Compound, Space group, Case, Theory, Density of states within about 0.2 eV of the Fermi level [states/eV per atom]
Rh2ZnIn2, "P4/mbm, no. 127", "(100) surface plane, 9.8 Å slab", r2SCAN+SOC, 0.534